Computed values

[DFT-PBEsol] GaFrP [No. 71]: density of states within about 0.4 eV of the Fermi level = 0.224 states/eV per atom
[SOGGA] Fe5CoPt2 [I4/mmm], neutral Pt vacancy, 32-atom cell: density of states within about 0.4 eV of the Fermi level = 1.139 states/eV per atom, spin polarisation near the Fermi level = -39.10 %, net spin moment of the cell = 62.32 μB, largest spin moment on one atom = 2.672 μB
[DFT-PBEsol] Au2Sr2Sb [No. 12], V_Sb⁰ center, calculated in a cell of 30 atoms (remark: doubtful: it relaxed to a cell whose proportions differ from the given one's by over 8%): density of states within about 0.4 eV of the Fermi level = 0.438 states/eV per atom
[DFT-PBEsol] BaIn2Sb [P4mm]: density of states within about 0.4 eV of the Fermi level = 0.300 states/eV per atom
[hybrid DFT (HSE06)] InCuSc [No. 194], Y_Sc center, substituted fraction x = 1/12: density of states within about 0.4 eV of the Fermi level = 0.508 states/eV per atom
[SG4] CuInHfO4 [Pmc21], La substituting for Hf, 1 in 4: density of states within about 0.4 eV of the Fermi level = 0.183 states/eV per atom
[DFT (r2SCAN)] BiSbAs2 [Pm], Ge substituting for As (next to 2 Bi and 4 Sb), 1 in 16: density of states within about 0.4 eV of the Fermi level = 0.154 states/eV per atom
[DFT-PBEsol] rhombohedral barium bismuthate, K_Bi center (site 2 of 2), substituted fraction x = 1/8: density of states within about 0.4 eV of the Fermi level = 0.115 states/eV per atom
[r2SCAN+SOC] Al4CuIr3La2 [No. 21], Al_i⁰ center, calculated in a cell of 30 atoms: density of states within about 0.4 eV of the Fermi level = 0.579 states/eV per atom
[DFT-PBEsol] Fe13Ge3 [No. 221], Co_Ge center, substituted fraction x = 1/6: density of states within about 0.4 eV of the Fermi level = 0.924 states/eV per atom, spin polarisation near the Fermi level = -5.80 %, net spin moment of the cell = 54.2 μB, largest spin moment on one atom = 2.439 μB
[DFT (r2SCAN)] RuV12Ge3 [No. 47], neutral vanadium on the Ge site (site 1 of 2), calculated in a cell of 32 atoms: density of states within about 0.4 eV of the Fermi level = 0.898 states/eV per atom
[GFN1-xTB (tight binding)] Ti3Se4 [No. 176] (remark: doubtful: it relaxed to a cell whose proportions differ from the given one's by over 8%): density of states within about 0.4 eV of the Fermi level = 2.861 states/eV per atom
[hybrid DFT (HSE06)] NiRh4 [No. 87]: density of states within about 0.4 eV of the Fermi level = 1.048 states/eV per atom
[DFT-PBEsol] MgNaRb2F6 [No. 225]: density of states within about 0.4 eV of the Fermi level = 1.438 states/eV per atom
[hybrid DFT (HSE06)] W2MoN3 [C2], neutral N vacancy, 36-atom cell: density of states within about 0.4 eV of the Fermi level = 0.402 states/eV per atom
[mBEEF] ordered Sn0.5Si3Ge2.5C [No. 160], Ga_Si center (site 5 of 6), substituted fraction x = 1/18: density of states within about 0.4 eV of the Fermi level = 0.085 states/eV per atom
[DFT (LDA)] In9Sn2Bi [P4/mmm], neutral In-on-Sn antisite, 24-atom cell (remark: doubtful: the cells may differ in a second way, such as a distortion that only some of them made, so their differences needn't come from the stated change): density of states within about 0.4 eV of the Fermi level = 0.492 states/eV per atom
[DFT (r2SCAN)] CoMo15 [No. 221], Ta_Mo center (site 4 of 4), substituted fraction x = 1/30: density of states within about 0.4 eV of the Fermi level = 0.641 states/eV per atom, spin polarisation near the Fermi level = 6.23 %, net spin moment of the cell = 4.625 μB, largest spin moment on one atom = 1.876 μB
[DFT (r2SCAN)] ordered Ga1.5Al1.5N2As [No. 156], Pb_Al center (next to 3 N), substituted fraction x = 1/9: density of states within about 0.4 eV of the Fermi level = 0.077 states/eV per atom
[hybrid DFT (HSE06)] NiMg [No. 194]: density of states within about 0.4 eV of the Fermi level = 0.454 states/eV per atom
[hybrid DFT (HSE06)] Pd4Zr3P4 [No. 71], V_P⁰ center (8-fold site), calculated in a cell of 33 atoms: density of states within about 0.4 eV of the Fermi level = 0.276 states/eV per atom
[r2SCAN+D3(BJ)] Sc2GeTe [R-3m], As substituting for Te, 1 in 7: density of states within about 0.4 eV of the Fermi level = 0.246 states/eV per atom
[DFT (r2SCAN)] Fe3B4 [No. 71]: density of states within about 0.4 eV of the Fermi level = 0.417 states/eV per atom, spin polarisation near the Fermi level = -31.84 %, largest spin moment on one atom = 1.842 μB
[hybrid DFT (HSE06)] GaZr3C2 [No. 194]: density of states within about 0.4 eV of the Fermi level = 0.202 states/eV per atom